At the DFT (PBE) level, Al3 Ni3 Y1 Zr2 (space group Imm2) (biaxially strained by -1.2% in the (001) plane) (remark: doubtful) shows an energy relative to the unstrained cell of 3.168 meV/atom.

At the DFT (PBEsol) level, STO (space group Amm2) (-0.8% [100] uniaxial strain) shows an energy relative to the unstrained cell of 0.761 meV/atom and a uniaxial stress, positive in tension of -2.330 GPa.

According to PET-OMat-S (machine-learned potential), BeZn3S4 (space group P3m1) (+1% biaxial strain in the (11-20) plane) has an energy relative to the unstrained cell of 1.719 meV/atom and a mean in-plane stress, positive in tension of 1.445 GPa.

At the PET-OMat-S (machine-learned potential) level, L12 Pt$_{3}$Ag (space group Pm$\bar{3}$m) (biaxially strained by +1.5% in the (110) plane) shows an energy relative to the unstrained cell of 6.399 meV/atom and a mean in-plane stress, positive in tension of 4.269 GPa.

At the SevenNet-0 (machine-learned potential) level, Hf2 O8 Ti1 Zr1 (space group Cm) (biaxially strained by -1% in the (010) plane) shows an energy relative to the unstrained cell of 2.710 meV/atom and a mean in-plane stress, positive in tension of -3.206 GPa.

At the MACE-MPA-0+D3(BJ) (machine-learned potential) level, MgCdZnO3 (space group P21) (+1.5% biaxial strain in the (001) plane) shows an energy relative to the unstrained cell of 2.270 meV/atom and a mean in-plane stress, positive in tension of 1.700 GPa.

At the vdW-DF level, HZO (space group Pc) (biaxially strained by -0.8% in the (001) plane) shows an energy relative to the unstrained cell of 1.951 meV/atom and a mean in-plane stress, positive in tension of -3.307 GPa.

At the PET-OMat-S (machine-learned potential) level, HfZr3Si4 (space group Pm) (+2.4% shear strain between [100] and [010]) shows an energy relative to the unstrained cell of 2.217 meV/atom and a shear stress of 1.688 GPa.